r2SCAN+U run on monoclinic Li2MgFeO4 in No. 13 finished: shear modulus μ = 89 GPa, Young modulus = 215 GPa
r2SCAN+U run on Na2FeAlMo2O10 in P-1 finished: shear modulus μ = 62 GPa, Young modulus = 157 GPa